Calculated properties

Within r²SCAN+rVV10, SrZn2Bi2 (I4/mmm) is found to have a Sr 4d partial density of states at the Fermi level per eV per Sr atom of 0.16, a Zn 3d partial density of states at the Fermi level per eV per Zn atom of 0.005, a Bi 6s partial density of states at the Fermi level per eV per Bi atom of 0.026 and a Bi 6p partial density of states at the Fermi level per eV per Bi atom of 0.34.

Within DFT (r2SCAN), Ra4Au3 (C2/m) is found to have a Ra 6d partial density of states at the Fermi level per eV per Ra atom of 0.60 and an Au 5d partial density of states at the Fermi level per eV per Au atom of 0.018.

BaMgAg2 (Pmmn) was studied in DFT (r2SCAN), where its Ba 5d partial density of states at the Fermi level per eV per Ba atom equals 0.85 and its Ag 4d partial density of states at the Fermi level per eV per Ag atom equals 0.034.

Within DFT (r2SCAN), Y4Pd12Zn (Im-3m) is found to have an Y 4d partial density of states at the Fermi level per eV per Y atom of 0.18, a Pd 4d partial density of states at the Fermi level per eV per Pd atom of 0.039 and a Zn 3d partial density of states at the Fermi level per eV per Zn atom of 0.007.

La8Sn3Te4S (R-3m) was studied in r²SCAN+rVV10, where its S 3p partial density of states at the Fermi level per eV per S atom equals 0.034.

Within DFT (r2SCAN), HfTiZnGa (I-4m2) is found to have a Hf 5d partial density of states at the Fermi level per eV per Hf atom of 0.91, a Ti 3d partial density of states at the Fermi level per eV per Ti atom of 1.02, a Zn 3d partial density of states at the Fermi level per eV per Zn atom of 0.016, a Ga 4s partial density of states at the Fermi level per eV per Ga atom of 0.008 and a Ga 4p partial density of states at the Fermi level per eV per Ga atom of 0.21.

Within DFT (r2SCAN), LaYNi2Ga2 (P-3m1) is found to have a La 5d partial density of states at the Fermi level per eV per La atom of 1.04, a La 4f partial density of states at the Fermi level per eV per La atom of 0.14, an Y 4d partial density of states at the Fermi level per eV per Y atom of 0.83, a Ni 3d partial density of states at the Fermi level per eV per Ni atom of 0.69, a Ga 4s partial density of states at the Fermi level per eV per Ga atom of 0.025 and a Ga 4p partial density of states at the Fermi level per eV per Ga atom of 1.10.

Within DFT (r2SCAN), Ca2PdIn6 (P-3m1) is found to have a Ca 3d partial density of states at the Fermi level per eV per Ca atom of 0.41, a Pd 4d partial density of states at the Fermi level per eV per Pd atom of 0.24, an In 5s partial density of states at the Fermi level per eV per In atom of 0.082 and an In 5p partial density of states at the Fermi level per eV per In atom of 0.36.